{"formula": "Sc2Pd2Ag", "sg": "P4/mbm, #127", "case": "iron substituting for palladium, substitution level 1/12", "xc": "rMS-RPBEl", "remark": "doubtful: it includes the strain energy of another functional's geometry", "substitution energy E_sub [eV]": 2.14}